First-principles data

unsupported (111) nanosheet comprising 2 cationic layers of orthorhombic Pca21-HfO2, polar along c, each face carrying 4 × 2 F in place of 4 O per 45 Å² / r²SCAN+rVV10 (remark: not checked against measurements; it may have no barrier to the lower form; only metastable) / mean bond length of F bound to 1 cation at the polarization's positive face 1.90 Å / mean Bader charge of F bound to 1 cation(s) at the polarization's positive face -0.65 e / mean bond length of fluorine with 2 cation neighbours on the positively polarised face 2.12 Å / mean net Bader charge of F coordinated to 2 metal atoms at the positive polar face -0.73 e / mean bond length of fluorine with 3 cation neighbours on the positively polarised face 2.19 Å / mean net Bader charge of F coordinated to 3 metal atoms at the positive polar face -0.75 e